Calculated properties

Ta2O5 (space group Pmmn), +2.25% biaxial strain in the (010) plane, other dimensions held by DFT (PBE) -> hole mass (harmonic mean over directions) 2.529 m_e, energy relative to the unstrained cell 16.09 meV/atom, mean in-plane stress, positive in tension 7.772 GPa
ordered SrZr0.5Hf0.5O3 (space group Amm2) by vdW-DF (remark: doubtful) -> hole mass (harmonic mean over directions) 1.418 m_e
LiAlTi2O6 (space group Pmm2) by DFT (PBEsol) (remark: doubtful: two programs disagree under PBEsol) -> hole mass (harmonic mean over directions) 2.060 m_e
ordered Mg0.4Zn0.6O (space group I-4m2) by vdW-DF-cx -> hole mass (harmonic mean over directions) 0.973 m_e